Calculated properties

We ran PBE+D3 on Al4AuCu(100) in I422, #97 (d_slab = 9.2 Å) and found that its density of states N(E) averaged over approximately EF ± 0.2 eV is 0.351 states/eV per atom.

We ran PW91 on ordered Hf0.5Zr0.5C in P-6m2, #187 and found that its density of states N(E) averaged over approximately EF ± 0.2 eV is 0.137 states/eV per atom.

We ran r2SCAN+SOC on ordered Ta0.5Nb0.5N in P-6m2, #187 and found that its density of states N(E) averaged over approximately EF ± 0.2 eV is 0.166 states/eV per atom and its mean Fermi speed is 4.549 10⁵ m/s.

We ran DFT (LDA) on Si4VW in Cmmm, #65 and found that its density of states N(E) averaged over approximately EF ± 0.2 eV is 0.329 states/eV per atom.

When CuNi2Sn in Ama2, #40 is calculated with BLYP, the density of states N(E) averaged over approximately EF ± 0.2 eV is 0.565 states/eV per atom.

Measurements on CoPd (phase not stated) find an ordered moment of 1.97 μB (for Co, neutron diffraction). When CoPd in P-6m2 is calculated with DFT-PBEsol, the density of states N(E) averaged over approximately EF ± 0.2 eV is 0.997 states/eV per atom, the mean Fermi speed is 3.419 10⁵ m/s, the DOS spin polarization near EF is -73.35 % and the maximum atom-resolved spin moment is 2.011 μ_B.

When D022-Ga3Ti(100) (d_slab = 5.6 Å) is calculated with DFT-PBE, the density of states N(E) averaged over approximately EF ± 0.2 eV is 0.823 states/eV per atom.

We ran DFT-r2SCAN on D03 GaMn3 (remark: not the ground state; doubtful: the cells may be in different spin or electronic states, so their differences needn't come from the stated change) and found that its density of states N(E) averaged over approximately EF ± 0.2 eV is 0.608 states/eV per atom.

When BaNi2P2(101) in I4/mmm, #139 (d_slab = 11.3 Å) is calculated with WC, the density of states N(E) averaged over approximately EF ± 0.2 eV is 0.682 states/eV per atom.

We ran DFT-PBE on the (11-20) surface of CoCu in R-3m (4.9 Å film) and found that its density of states N(E) averaged over approximately EF ± 0.2 eV is 0.982 states/eV per atom, its DOS spin polarization near EF is -61.78 % and its maximum atom-resolved spin moment is 1.808 μ_B.

When Al3Ir(111) in Pm-3m, #221 (d_slab = 6.7 Å) is calculated with revPBE (remark: doubtful: the k-mesh, or the interpolation on it, may be too coarse), the density of states N(E) averaged over approximately EF ± 0.2 eV is 0.425 states/eV per atom.

We ran DFT (LDA) on the (10-10) surface of Pd2Si in P-62m (5.6 Å film) (remark: doubtful) and found that its density of states N(E) averaged over approximately EF ± 0.2 eV is 0.323 states/eV per atom.

We ran DFT-PBEsol on the (001) surface of Mg in Fm-3m (20.3 Å film) and found that its density of states N(E) averaged over approximately EF ± 0.2 eV is 0.505 states/eV per atom.

When a (001)-oriented film of Al2Cu3 (~10 Å slab cut parallel to {103} of the tetragonal parent structure, with Sn occupying the outermost Al sites) is calculated with DFT (LDA) (remark: doubtful), the density of states N(E) averaged over approximately EF ± 0.2 eV is 0.304 states/eV per atom.

We ran DFT-PBEsol on Ir3Li in Imm2, #44 and found that its density of states N(E) averaged over approximately EF ± 0.2 eV is 0.713 states/eV per atom and its mean Fermi speed is 4.342 10⁵ m/s.

When iron diantimonide(001) in Pnnm, #58 (d_slab = 6.2 Å) is calculated with DFT-r2SCAN (remark: doubtful), the density of states N(E) averaged over approximately EF ± 0.2 eV is 0.786 states/eV per atom.

We ran DFT-PBEsol on a (110)-oriented film of scandium monosulphide (approximately 11 Å thick, with In on the outermost Sc sites) and found that its density of states N(E) averaged over approximately EF ± 0.2 eV is 0.269 states/eV per atom.

We ran DFT-PBE on ThCr2Si2-type barium iron arsenide(101) (d_slab = 11.2 Å) (remark: doubtful) and found that its density of states N(E) averaged over approximately EF ± 0.2 eV is 1.145 states/eV per atom.

We ran DFT (LDA) on a (001) film of NiH (about 9 Å thick, with V for the outermost Ni) and found that its density of states N(E) averaged over approximately EF ± 0.2 eV is 0.681 states/eV per atom.

When body-centered cubic gold(110) (d_slab = 11.5 Å) is calculated with PW91+SOC, the density of states N(E) averaged over approximately EF ± 0.2 eV is 0.315 states/eV per atom.

We ran DFT-r2SCAN on AgCuTi4(110) in P4/mmm, #123 (d_slab = 4.1 Å) and found that its density of states N(E) averaged over approximately EF ± 0.2 eV is 1.562 states/eV per atom.

We ran DFT-PBEsol on a (001)-oriented film of CuZr2 (approximately 11 Å thick) and found that its density of states N(E) averaged over approximately EF ± 0.2 eV is 1.603 states/eV per atom.

We ran rVV10 on a 2D slab of PbSe2SnTe in R3m, #160 (1L) and found that its density of states N(E) averaged over approximately EF ± 0.2 eV is 0.454 states/eV per atom.

When a 2D slab of niobium(IV) sulfide in P-3m1, #164 (1L) is calculated with DFT (LDA), the density of states N(E) averaged over approximately EF ± 0.2 eV is 0.600 states/eV per atom.